Computed values

1. ordered In1.5Ga0.5O3 (R3), neutral V_In (site 2 of 3), supercell of 40 atoms: PBE average outward breathing displacement of the defect's nearest neighbours 0.182 Å, largest atomic shift in the host crystal 0.371 Å
2. Pd5La (P6/mmm), neutral V_Pd (8-fold site), supercell of 36 atoms: PBEsol average outward breathing displacement of the defect's nearest neighbours -0.095 Å, largest atomic shift in the host crystal 0.154 Å
3. rhombohedral Sb2Se3, neutral V_Sb, supercell of 35 atoms: PBE+D3(BJ) average outward breathing displacement of the defect's nearest neighbours -0.004 Å, largest atomic shift in the host crystal 0.121 Å
4. double perovskite TaAlSr2O6, neutral Sr_Al, supercell of 40 atoms: PBEsol average outward breathing displacement of the defect's nearest neighbours 0.203 Å, largest atomic shift in the host crystal 0.807 Å